Calculated properties

Calculations on a Mo atom (in ClMoO2; bonded to 2 O and Cl, and to Ge of the surface) of the adsorbed product of the step Ge-H* + MoO2Cl2 → Ge-MoO2Cl* + HCl on Ge(111):H with a single H on every topmost Ge atom (adsorption density 0.80 nm⁻²) with PBEsol ΔSCF on r2SCAN+rVV10 geometries (remark: not checked against measurements; the product may have lower forms; less sure, as electrons probably drifted into a level that the hole pulls down; less sure for a transition metal in a compound) yield a core-level Mo 3d5/2 binding-energy shift (relative to Mo bonded to 2 O and 2 Cl in gaseous MoO2Cl2) of -4.11 eV.
Calculations on a Mo atom (in ClMoO2; bonded to 2 O and Cl, and to N and O of the surface) of the adsorbed product of the step N-H* + MoO2Cl2 → N-MoO2Cl* + HCl on aminated (001) surface of monoclinic HfO2 with 3.8 bridging NH2 and 3.8 bridging OH groups per nm² (adsorption density 0.95 nm⁻²) with HSE06 ΔSCF on r2SCAN+rVV10 geometries (remark: not checked against measurements; the surface is metastable, as it has a lower form; the product may have lower forms; less sure, as electrons probably drifted into a level that the hole pulls down; less sure for a transition metal in a compound) yield a core-level Mo 3d5/2 binding-energy shift (relative to Mo bonded to 2 O and 2 Cl in gaseous MoO2Cl2) of -3.01 eV.